{"compound": "rubidium palladium aluminum fluoride (RbPdAlF6)", "space_group": "Pnma", "method": "r2SCAN shifted to the HSE06 gap", "direct-transition absorption onset at α = 1 × 10⁴ cm⁻¹ [eV]": 4.16, "calculated absorption onset energy minus bandgap [eV]": 0.47, "direct-transition absorption onset at α = 10 × 10⁴ cm⁻¹ [eV]": 4.22, "α_direct at λ = 589 nm [per μm]": 0.00, "maximum theoretical PV efficiency for a 0.5-micrometer-thick absorber (direct absorption only) [%]": 0.1}
{"compound": "SrNi2Si3", "space_group": "Cmcm", "method": "r2SCAN", "size of the Ni NMR quadrupolar coupling CQ [MHz]": 10.0, "highest nuclear quadrupole resonance frequency of nickel [MHz]": 5.09}